Computed values

WS2 with Ta impurities at 10^20 cm⁻³, grown at 900 °C under conditions corresponding to 0.8 on a scale from anion-poor (0) to anion-rich (1)
functional: r2SCAN
log10 of the hole concentration in cm⁻³: 20.00
acceptor level EA: 0.110 eV
supersaturation Δμ: -0.404 eV